First-principles data

- tetragonal Al2Cu [I4/mcm], K_Cu defect, chemical potentials bounded by the elemental phases or spontaneous vacancy formation, competing compounds not considered: r²SCAN (remark: not checked against measurements) solution energy (Cu-rich, K from bulk K) 5.65 eV, solution energy (Al-rich, K from bulk K) 5.16 eV
- tetragonal AlTi [P4/mmm], Cl trapped at a vacancy of Ti, 4 Ti and 4 Al neighbouring Cl, after migration of one Al from its own sublattice to that of Ti, energy to create the vacancy included, Cl supplied by HCl liberating H2, Ti removed to a pure Ti reservoir: PBEsol on rescaled r2SCAN geometries (remark: not checked against measurements; run without spin, though r2SCAN would give the crystal moments) solution energy (without zero-point energy) 2.00 eV, solution energy (with zero-point energy from r2SCAN) 2.00 eV
- orthorhombic Si2Zr [Cmcm], Cr_Zr defect: PBEsol on r2SCAN geometries (remark: not checked against measurements; may not be converged with the cell's size) solution energy (against bulk Cr and bulk Zr) 3.01 eV
- OsAl [Pm-3m], Ga on Al's site: optB86b-vdW on r2SCAN geometries (remark: not checked against measurements) solution energy (against bulk Ga and bulk Al) 0.95 eV
- orthorhombic RhSi [Pnma], Ta_Rh defect: optB86b-vdW on r2SCAN geometries (remark: not checked against measurements; may not be converged with the cell's size) solution energy (against bulk Ta and bulk Rh) 1.90 eV
- an extra Ni atom in amorphous Y2Si2O7, charge +3, Fermi level at mid-gap, mean over cells' lowest sites: HSE06 on r2SCAN geometries (remark: not checked against measurements; a learned potential made the glass) solution energy (against a free Ni atom) -0.64 eV
- tetragonal Al3Nb [I4/mmm], Cu_Nb defect, chemical potentials bounded by the elemental phases or spontaneous vacancy formation, competing compounds not considered: RPBE on r2SCAN geometries (remark: not checked against measurements) solution energy (Nb-rich, Cu from bulk Cu) 2.15 eV, solution energy (Al-rich, Cu from bulk Cu) 0.47 eV
- cubic Ni3Si [Pm-3m], Na_Ni defect: r²SCAN (remark: not checked against measurements) solution energy (against bulk Na and bulk Ni) 3.09 eV
- Ti2AlN [P63/mmc], Fe on Al's site: PBEsol on r2SCAN geometries (remark: not checked against measurements) solution energy (against bulk Fe and bulk Al) 1.41 eV
- hexagonal AlCTa2 [P6_3/mmc], Fe_i defect: r²SCAN (remark: not checked against measurements) solution energy (against bulk Fe) 1.69 eV
- cubic CHf [Fm-3m], Au_Hf defect: PBEsol on r2SCAN geometries (remark: not checked against measurements) solution energy (against bulk Au and bulk Hf) 7.12 eV
- extra W atom in organosilicate glass (SiCOH), CH2 bridge fraction 25%, charge 0 e, most stable site in each amorphous cell, cell-averaged: DD-PBE0 on r2SCAN geometries (remark: not checked against measurements; the glass is a bond-switching model; this method may prefer other sites) solution energy (against a free W atom) -2.19 eV
- hexagonal CW [P-6m2], Zn_C defect, chemical potentials bounded by the elemental phases or spontaneous vacancy formation, competing compounds not considered: RPBE on r2SCAN geometries (remark: not checked against measurements) solution energy (W-rich, Zn from bulk Zn) 6.35 eV, solution energy (C-rich, Zn from bulk Zn) 6.76 eV
- cubic RuSi [Pm-3m], Cu_Si defect, chemical potentials bounded by the elemental phases or spontaneous vacancy formation, competing compounds not considered: RPBE on r2SCAN geometries (remark: not checked against measurements; may not be converged with the cell's size) solution energy (Ru-rich, Cu from bulk Cu) 0.29 eV, solution energy (Si-rich, Cu from bulk Cu) 0.76 eV
- an extra Ag atom in amorphous HfSiO4, charge +2, Fermi level at mid-gap, mean over cells' lowest sites: DD-PBE0 on r2SCAN geometries (remark: not checked against measurements; a learned potential made the glass) solution energy (against a free Ag atom) 0.25 eV
- glassy LaAlO3, one N2 molecule, lowest-energy site in one cell, centered 2.43 Å from the nearest atom of the pristine glass, shortest contact N–O 2.57 Å: rev-vdW-DF2 on r2SCAN+rVV10 geometries (remark: not checked against measurements; a learned potential made the glass; bonds of the glass change) solution energy (from the free gas, negative if bound) 1.21 eV
- tetragonal NTi2 [P4_2/mnm], P trapped at a vacancy of N, P adjacent to 6 Ti, relative to the defect-free crystal and gas-phase P2, pure N as reservoir for the removed N: RPBE on rescaled r2SCAN geometries (remark: not checked against measurements) solution energy (without zero-point energy) 1.90 eV, solution energy (with zero-point energy from r2SCAN) 1.96 eV
- amorphous Zn2SiO4 with one added Ag atom, q = +2, EF = Eg/2 above the VBM, average of the lowest-energy sites of all cells: PBEsol on r2SCAN geometries (remark: not checked against measurements; a learned potential made the glass) solution energy (against bulk Ag) 1.82 eV, solution energy (against a free Ag atom) -1.27 eV
- hexagonal NbSi2 [P6_222], Fe_Nb defect, chemical potentials bounded by the elemental phases or spontaneous vacancy formation, competing compounds not considered: r²SCAN (remark: not checked against measurements) solution energy (Nb-rich, Fe from bulk Fe) 2.41 eV, solution energy (Si-rich, Fe from bulk Fe) 0.80 eV
- hexagonal N6Ta5 [P6_3/mcm], Cd_Ta defect, most favorable crystallographically distinct site: RPBE on r2SCAN geometries (remark: not checked against measurements) solution energy (against bulk Cd and bulk Ta) 3.25 eV
- hexagonal C2SiTi3 [P6_3/mmc], Na_i defect: PBEsol on r2SCAN geometries (remark: not checked against measurements; it pushes an atom of Si off its site) solution energy (against bulk Na) 3.89 eV
- hexagonal CMo [P-6m2], Na_Mo defect: RPBE on r2SCAN geometries (remark: not checked against measurements) solution energy (against bulk Na and bulk Mo) 5.78 eV
- hexagonal AlCV2 [P6_3/mmc], O_i defect, O absorbed from O2 gas into its preferred site, coordinated to 3 Al and 2 V: r²SCAN (remark: not checked against measurements) solution energy (without zero-point energy) -3.34 eV, solution energy (with zero-point energy) -3.30 eV
- amorphous InGaZnO4 with one added Ag atom, q = +1, EF = Eg/2 above the VBM, average of the lowest-energy sites of all cells: PBEsol on r2SCAN geometries (remark: not checked against measurements; a learned potential made the glass) solution energy (against bulk Ag) 0.16 eV, solution energy (against a free Ag atom) -2.93 eV